* GaRu2Sc8 (space group Imm2): r²SCAN average interband ε₂ between 800 and 2500 nm 31